Calculated properties

formula & case & functional & result \\
\hline
HfCp2 adsorbed on Hf/N-terminated HfN(100) & - & rev-vdW-DF2 & net adsorbate charge (Bader partitioning of the electron density) -0.17 e; work function change upon adsorption at one adsorbate per 1.54 nm² -0.06 eV; maximum harmonic vibrational wavenumber of the adsorbate 3163 cm⁻¹ \\
HI adsorbed on I-precovered (5.9 nm⁻²) Si-terminated Mo$_{3}$Si(110) & supercell area of 1.35 nm² & rev-vdW-DF2 & net adsorbate charge (Bader partitioning of the electron density) -0.03 e; ΔWF on adsorption 0.14 eV; maximum harmonic vibrational wavenumber of the adsorbate 2047 cm⁻¹ \\
adsorbed CO on bare Ni(100) & adsorbed without dissociation, 1.04/nm² & r2SCAN+rVV10 & Bader net charge on the adsorbed molecule or its fragments -0.55 e; adsorbate-induced work-function shift, Δφ 0.33 eV; size of the Hirshfeld-partitioned spin moment on the adsorbed species 0.22 Bohr magnetons \\
Ni(CH2CHCH2)Cp adsorbed on Ni-terminated δ-Ni2Si(100) (axes b < a < c) precovered with 5.7 CH3 per nm² & supercell area of 1.05 nm² & rev-vdW-DF2 & net adsorbate charge (Bader partitioning of the electron density) -0.01 e; ΔWF on adsorption -0.24 eV; maximum harmonic vibrational wavenumber of the adsorbate 3188 cm⁻¹ \\